Computed values

compound & space group & system & functional & remark & result \\
\hline
Rb$_2$TeSe$_2$ & Cc & neutral selenium-on-tellurium antisite, 30 atoms per supercell & DFT-HSE06 & - & calculated widest gap near the Fermi level 1.584 eV; calculated gap between filled and empty levels 1.584 eV \\
alpha-spodumene (LiAlSi$_2$O$_6$) & - & (001)-oriented surface, 9.8 Å thick film & v2-sregTM & - & ionization potential 6.36 eV \\
Fe$_2$Pd$_5$Au & Pbam & neutral gold vacancy, 32 atoms per supercell & DFT-r2SCAN & - & density of states within about 0.4 eV of the Fermi level 0.695 states/eV per atom; spin polarisation near the Fermi level -56.32 %; net spin moment of the cell 34.07 μB; largest spin moment on one atom 3.604 μB \\
Ta$_2$WPt & Ama2 & - & PET-OMAD-S (machine-learned potential) & - & energy of formation -0.30 eV per atom \\
Ca$_2$ZrO$_4$(010) surface & Pbam & 9.8 Å thick film & WC & - & ionization potential 4.72 eV \\
FeCo$_4$Al$_5$(110) surface & P4/mmm & 6.0 Å thick film & DFT-PBEsol & - & work function 4.88 eV \\
Nb$_2$Co$_2$GaSb & I$\bar{4}$2d & - & DFT-r2SCAN & - & volume 16.4 Å³ per atom \\
Na$_2$Ba$_2$UO$_2$S$_4$ & P$\bar{1}$ & substitutional cadmium on the sodium site, Cd doping level: 16.7% & DFT-HSE06 & - & calculated gap between filled and empty levels 1.966 eV; net spin moment of the cell 1 μB; largest spin moment on one atom 1.080 μB \\
Sr$_2$PdAg(110) surface & P4/mmm & 7.9 Å thick film & HISS & doubtful: it includes the strain energy of another functional's geometry & surface energy 0.52 J/m² \\
Hf$_4$AlC$_2$Se & P$\bar{6}$m2 & neutral aluminum vacancy, 32-atom cell, chemical potentials of the pure elements & DFT-r2SCAN & - & defect formation energy 2.92 eV \\
Ca$_2$La$_2$AlGaS$_8$ & Pm & - & WC & - & hole mass (harmonic mean over directions) 0.607 m_e \\
HfRuSi & Pnma & - & DFT-PBEsol & - & energy of formation -0.94 eV per atom \\
MnFe3Co & Cmmm & (100) surface, 7.9 Å film & DFT-PBEsol & doubtful & net moment 1.76 μB per atom \\
Ti$_8$CN$_4$ & R$\bar{3}$m & neutral titanium vacancy (3-fold site), 26 atoms per supercell & AM05 & - & density of states within about 0.4 eV of the Fermi level 0.517 states/eV per atom \\
YIrSi$_3$(100) surface & I4mm & 8.3 Å thick film & DFT (LDA) & - & density of states within about 0.2 eV of the Fermi level 0.413 states/eV per atom \\
LuBiO4 & P2/c & (010) surface, 10.8 Å film & HISS & doubtful: the cells may differ in a second way, such as a distortion that only some of them made, so their differences needn't come from the stated change & calculated band gap 3.18 eV \\